DFT results

crystal; symmetry; case; functional; LDA decomposition energy (compound minus competing-phase mixture) [meV/atom]
monoclinic Ir2 Sn5 Zn3; No. 15; compare: mixture; LDA against the same mixture relaxed again; -19
monoclinic Ag3 Ga1 I4; No. 8; compare: mixture; LDA against the same mixture relaxed again; 118